DFT results

When BaGaAlS4 [No. 125] is calculated with PET-MAD-S 1.6 (machine-learned potential), the bulk modulus is 34 GPa.

We ran HSE06 on Pd2InAl [No. 123] and found that its bulk modulus is 141 GPa.

When CaMgNb2B8 [No. 71] is calculated with PBEsol, the bulk modulus is 195 GPa.

When Ga5Sc3N8 [No. 156] is calculated with PET-OMAD-S (machine-learned potential), the bulk modulus is 160 GPa.

We ran PET-OMAD-S (machine-learned potential) on MgTiGa2 [No. 123] and found that its bulk modulus is 83 GPa.

We ran PET-OMAD-S (machine-learned potential) on In5P3As2 [No. 44] and found that its bulk modulus is 60 GPa.

When YAg2Ga2 [I4/mmm] is calculated with HSE12s, the bulk modulus is 83 GPa.

We ran PBEsol on Hf2ZrTiN4 [No. 99] and found that its bulk modulus is 276 GPa.

When Ta2Ru3Al [No. 123] is calculated with SevenNet-l3i5 (machine-learned potential), the bulk modulus is 253 GPa.

We ran HSE06 on Sn2Si3C4Ge [P3m1] and found that its bulk modulus is 143 GPa.

When HfSi5Mo2Ru4 [No. 139] is calculated with PET-OMAD-S (machine-learned potential), the bulk modulus is 238 GPa.

We ran PET-OMat-S (machine-learned potential) on HfZr4TiN6 [P4mm] and found that its bulk modulus is 242 GPa.

When In2B2O4SeS [No. 8] is calculated with SevenNet-0 (machine-learned potential), the bulk modulus is 32 GPa.

We ran PET-OMAD-S (machine-learned potential) on Cd4ZnSTe4 [R3m] and found that its bulk modulus is 44 GPa.

We ran PET-OMat-S (machine-learned potential) on MgHgZn2S4 [No. 121] and found that its bulk modulus is 60 GPa.

We ran PET-OMat-S (machine-learned potential) on Pb3SSeTe [No. 156] and found that its bulk modulus is 43 GPa.

When Zr4Ta4HgAu3 [No. 107] is calculated with PBEsol, the bulk modulus is 158 GPa.

We ran PBEsol on Ti4SiN3 [No. 166] and found that its bulk modulus is 228 GPa.

We ran HSE06 on CsK2Au3Br6 [No. 12] and found that its bulk modulus is 8 GPa.

We ran PET-OMAD-S (machine-learned potential) on Ge3C [P-4m2] and found that its bulk modulus is 103 GPa.

When Ag2TlBiI4Br2 [No. 1] is calculated with MACE-MPA-0+D3(BJ) (machine-learned potential), the bulk modulus is 16 GPa.

We ran PET-OMAD-S (machine-learned potential) on CaAgSb [No. 186] and found that its bulk modulus is 56 GPa.

We ran GFN1-xTB (tight binding) on Cu2HgBrCl2I [No. 1] and found that its bulk modulus is 18 GPa.

When Ga5P2Sb3 [I-4m2] is calculated with PET-OMat-S+D3(BJ) (machine-learned potential), the bulk modulus is 60 GPa.

We ran MACE-MPA-0 (machine-learned potential) on V2Al [No. 139] and found that its bulk modulus is 142 GPa.

We ran PBEsol on Ti10AlGa [No. 12] and found that its bulk modulus is 120 GPa.

We ran r²SCAN on ZnYGaSe2STe [No. 1] (remark: doubtful: it relaxed to a cell whose proportions differ from the given one's by over 8%) and found that its bulk modulus is 32 GPa.

We ran EAM (force field) on Co4Ni6CuAg [No. 139] and found that its bulk modulus is 142 GPa.

We ran PBEsol on Ca2Rh2Mg [Immm] and found that its bulk modulus is 69 GPa.

We ran PBEsol on CdPbSe2 [P4/mmm] and found that its bulk modulus is 60 GPa.

When SnSi3CGe3 [Amm2] is calculated with PET-OMAD-S (machine-learned potential), the bulk modulus is 77 GPa.

When La2Ni2SiAs [No. 187] is calculated with SevenNet-l3i5 (machine-learned potential), the bulk modulus is 99 GPa.